First-principles data

compound & case & functional & remark & result \\
\hline
Mo(110) (clean surface) & Mo(CO)6 adsorbed on a full inhibitor layer of acetic acid (bound by AcOH → C2H3O* + O* + ½ H2; 3.9 per nm²), less one molecule per cell,, 1.54 nm² cell & transition-state theory on rev-vdW-DF2//r2SCAN+rVV10 & not checked against measurements; with estimated vibrations & activation energy for molecular desorption from the Arrhenius equation at 250 °C 0.52 eV; decadic logarithm of the molecular desorption rate constant in s⁻¹ at 150 °C 10.2; decadic logarithm of the molecular desorption rate constant in s⁻¹ at 250 °C 11.4; decadic logarithm of the molecular desorption rate constant in s⁻¹ at 350 °C 12.2 \\
distorted bare cubic TaN(100) surface & (benzene)(1,3-cyclohexadiene)ruthenium adsorbed, 1.54 nm² cell & transition-state theory on rev-vdW-DF2//r2SCAN+rVV10 & not checked against measurements; a structure isn't fully relaxed; crowded by its periodic images; its electronic state is in doubt; the adsorbed molecule has a nearly broken bond; the ideal slab's distortion is peculiar to this cell & activation energy for molecular desorption from the Arrhenius equation at 250 °C 2.76 eV; decadic logarithm of the molecular desorption rate constant in s⁻¹ at 150 °C -12.9; decadic logarithm of the molecular desorption rate constant in s⁻¹ at 250 °C -6.5; decadic logarithm of the molecular desorption rate constant in s⁻¹ at 350 °C -2.3; decadic logarithm of the molecular desorption rate constant in s⁻¹ at 450 °C 0.8 \\